Task: estimate the PBEsol result for the silicon (001) face modified by adding 1 P and 2 H and removing 2 Si (structure no. 451755).
Answer: energy relative to the initial configuration -0.44 eV

Task: estimate the PBE bands corrected to HSE06 with PBE electron-phonon scattering, in energy-diffusion and device equations result for a 4H-SiC layer (d = 40 µm, doping N = 2·10¹⁵ cm⁻³).
Answer: VBR 3840 V

Q: What does r2SCAN+rVV10 give for Rb2PdPt2S4(001) surface [Fmmm, no. 69]?
A: The surface formation energy is 0.19 J/m².

Task: estimate the the study of a defect in HSE06 (on r2SCAN+rVV10's structures) result for a substitutional lanthanum impurity at the calcium site in Ca3H2F4 [P-3m1, no. 164].
Answer: impurity donor depth below the bottom of the conduction band with the HSE06 hybrid functional 1.53 eV, HSE06 defect acceptor level above the VBM 5.38 eV and deepest defect transition level measured from the nearer of the VBM and CBM (HSE06) 1.53 eV

Q: What does r2SCAN give for Mn4CoSb4 [Pmm2, no. 25]?
A: The largest atomic magnetic moment is 3.90 Bohr magnetons, the μ_0M_s is 1.06 T, the absolute value of the spin polarization at EF is 2 % and the FM stabilisation energy against the most favourable competing order is 54.3 meV per magnetic atom.

Q: What does HSE (33% exact exchange) defect energies with PBEsol corrections in mass action give for GaAs doped to 10^16.4 cm⁻³ with carbon and heat-treated at 400 °C following growth at 600 °C in 10^−1 bar of hydrogen with the anion chemical potential a fraction 0.38 of the way from the anion-poor to the anion-rich limit?
A: The base-10 logarithm of the hole concentration per cm³ is 16.39 and the log10(compensating charge concentration [cm^-3]) is 14.14.

Task: estimate the r2SCAN+rVV10 result for CsMgCl3 [R-3m, no. 166].
Answer: formation energy -2.35 eV atom⁻¹

Task: estimate the r2SCAN result for Mg2Cu2GaAl [Cmcm].
Answer: formation energy -0.23 eV atom⁻¹

Q: What does r2SCAN with independent particles and HSE06's gap, where absorption reaches 1 per μm give for BeSiAs2 [Pmc2_1, no. 26] (gap: HSE06, wavelength: 589, thickness: 500) (remark: by direct transitions alone, 0.63 eV above the indirect gap)?
A: The photon energy at which the absorption coefficient reaches 1 μm⁻¹ is 1.86 eV.

Task: estimate the r2SCAN result for Mg2PoTe [P3m1].
Answer: mass per unit volume 4.53 g/cc, formation energy ΔEcp relative to the most competing phases 3 meV per atom and cohesive energy 2.88 eV atom⁻¹

Q: What does r2SCAN give for zabuyelite (Li2CO3) [C2/c, no. 15]?
A: The magnetic moment is 0.00 μB per atom.

Q: What does HSE06 give for P-Cu2WS4?
A: The calculated direct gap Eg^dir is 2.66 eV.

Q: What does HSE06 give for spinel Y2MgSe4?
A: The calculated electronic band gap is 2.18 eV.

Task: estimate the PBEsol result for ScNi3Ru3P4 [Pm].
Answer: mass per unit volume 7.79 g/cc and electronic density of states at the Fermi level N(EF) 0.48 per eV per atom

Task: estimate the HSE (33% exact exchange) with PBEsol spin-orbit and vibrational edge shifts result for CuI doped to 10^15 cm⁻³ with zinc and grown at 200 °C with the anion chemical potential a fraction 0.85 of the way from the anion-poor to the anion-rich limit.
Answer: acceptor binding energy 0.150 eV

Task: estimate the HSE06 result for InAlS3 [C2/m].
Answer: formation energy ΔEcp relative to the most competing phases 38 meV per atom

Task: estimate the vdW-DF3-opt2 result for Pb3(BO3)2 [C2/m, no. 12].
Answer: mass per unit volume 7.39 g/cc and formation energy ΔEcp relative to the most competing phases 16 meV per atom

Q: What does r2SCAN give for WS2: monolayer WS2 with 3 S removed, structure bf3dd2?
A: The energy relative to the initial configuration is -0.56 eV.

Q: What does r2SCAN give for ZrSn3O8 [P2, no. 3]?
A: The magnetic moment is 0.00 μB per atom.

Task: estimate the r2SCAN result for YTaON2 [Ama2, no. 40].
Answer: magnetic moment 0.00 μB per atom

Q: What does r2SCAN give for RbIr2Ge2 [I4/mmm, no. 139]?
A: The magnetic moment is 0.00 μB per atom.

Q: What does r2SCAN give for Pr2ThPt2 [R-3, no. 148]?
A: The mass per unit volume is 11.15 g/cc, the formation energy ΔEcp relative to the most competing phases is 42 meV per atom and the electronic density of states at the Fermi level N(EF) is 0.89 per eV per atom.

Q: What does HSE06+D3 give for Sn2Sb2O3F12 [R-3c, no. 167]?
A: The cell volume per atom is 13.1 Å^3/atom.

Q: What does r2SCAN+rVV10 give for ReSiN3 [P-3m1, no. 164]?
A: The formation energy is -0.59 eV atom⁻¹.